Task: estimate the HSE06 with spin-orbit coupling where it matters, over all directions result for GaAl2Si2As3 (R3m).
Answer: me* 0.36 m_e

Q: What does HSE06 with spin-orbit coupling where it matters, over all directions give for Zn2Si15P2S (P-4m2)?
A: The me* is 0.33 m_e.

Task: estimate the HSE06 with spin-orbit coupling where it matters result for In2Zn4As3I5 (Pmm2) (carriers: both).
Answer: me* 0.16 m_e

Task: estimate the HSE06 with spin-orbit coupling where it matters, over all directions result for MnAlSi (P4/nmm).
Answer: me* 1.52 m_e

Task: estimate the r²SCAN, without spin-orbit coupling, over all directions result for Y3InN4 (I4/mmm).
Answer: me* 0.32 m_e

Task: estimate the HSE06 with spin-orbit coupling where it matters, over all directions result for InSI (R3m).
Answer: me* 0.43 m_e

Q: What does r²SCAN+U+rVV10, without spin-orbit coupling, over all directions give for O1-NiO2 (P-3m1)?
A: The me* is 0.89 m_e.

Q: What does HSE06 with spin-orbit coupling where it matters, over all directions give for BiNaSe2 (R-3m)?
A: The me* is 0.24 m_e.

Measurements on As2Se3 (phase not stated) find an electron mass of 0.36 m_e.
Q: What does r²SCAN+rVV10, without spin-orbit coupling, over all directions give for monoclinic As2Se3?
A: The me* is 0.84 m_e.

Task: estimate the r²SCAN, without spin-orbit coupling, over all directions result for Al2Ca3Ge3O12 garnet.
Answer: me* 0.39 m_e

Q: What does r²SCAN, without spin-orbit coupling, over all directions give for Li2SiS3 (Cmc21)?
A: The me* is 0.66 m_e.

Q: What does HSE06 with spin-orbit coupling where it matters give for AgCsTe (P63/mmc) (carriers: both)?
A: The me* is 0.14 m_e.

Q: What does HSE06 with spin-orbit coupling where it matters, over all directions give for ZnSiCO (R3m)?
A: The me* is 0.32 m_e.

Q: What does HSE06 with spin-orbit coupling where it matters give for chalcopyrite AlAgSe2 (carriers: both)?
A: The me* is 0.18 m_e.

Task: estimate the r²SCAN+rVV10, without spin-orbit coupling, over all directions result for olivine-type Mg2GeS4.
Answer: me* 0.61 m_e

Task: estimate the HSE06 with spin-orbit coupling where it matters, over all directions result for Pb7Bi4Se13 (C2/m).
Answer: me* 0.16 m_e

Task: estimate the r²SCAN, without spin-orbit coupling, over all directions result for Ni2SiO6 (P-31m).
Answer: me* 0.57 m_e

Task: estimate the HSE06 with spin-orbit coupling where it matters result for ZrTeSe2 (P21/m) (carriers: both).
Answer: me* 0.23 m_e

Q: What does HSE06 with spin-orbit coupling where it matters, over all directions give for GeSiAs2 (Pm) (carriers: electrons)?
A: The me* is 0.34 m_e.

Q: What does r2SCAN meta-GGA give for Ga2Se3O12 (R-3)?
A: The me* is 0.52 m_e.

Task: estimate the HSE06 with spin-orbit coupling where it matters, over all directions result for Sn5PoTe4 (I4/m) (carriers: electrons).
Answer: me* 0.18 m_e

Task: estimate the r²SCAN, without spin-orbit coupling, over all directions result for Ra2PbTiO6 (Fm-3m).
Answer: me* 0.38 m_e

In experiments on In2Se3 (phase not stated), the electron mass is 0.24 m_e.
Task: estimate the HSE06 with spin-orbit coupling where it matters, over all directions result for In2Se3 (P63mc) (carriers: both).
Answer: me* 0.37 m_e

Q: What does r²SCAN, without spin-orbit coupling, over all directions give for Ca2OCl2 (P21/c)?
A: The me* is 0.46 m_e.

Q: What does HSE06 with spin-orbit coupling where it matters, over all directions give for GaAlGeSiAs2 (P63mc)?
A: The me* is 0.34 m_e.

Q: What does HSE06 with spin-orbit coupling where it matters give for GaInF6 (R-3)?
A: The me* is 0.51 m_e.

Experimentally, HgI2 (phase not stated) has an electron mass of 0.39 m_e (along c, polaron mass, at 5 K or lower, cyclotron resonance).
Task: estimate the HSE06 with spin-orbit coupling where it matters result for alpha-HgI2 (P42/nmc) (carriers: both).
Answer: me* 0.23 m_e

Q: What does r²SCAN+U, without spin-orbit coupling, over all directions give for double perovskite MnCoLa2O6 (P21/c)?
A: The me* is 1.39 m_e.

Q: What does r²SCAN+rVV10, without spin-orbit coupling, over all directions give for Hf3TeSe5 (P31m)?
A: The me* is 0.50 m_e.

Q: What does HSE06 with spin-orbit coupling where it matters, over all directions give for ZnCdCuLuTe4 (R3m) (carriers: electrons)?
A: The me* is 0.48 m_e.

Task: estimate the r²SCAN+rVV10, without spin-orbit coupling, over all directions result for AlSiP (P3m1).
Answer: me* 0.35 m_e

Task: estimate the r2SCAN meta-GGA result for GaLiO2 (Pmc21).
Answer: me* 0.39 m_e